A neutral nitrogen interstitial in triclinic yttrium hafnium zirconium nitride (YHf2Zr3N6) (P-1, triclinic) (36 atoms per supercell) was studied in DFT (LDA), where its N(E) within ~0.4 eV of EF equals 0.263 states/eV per atom.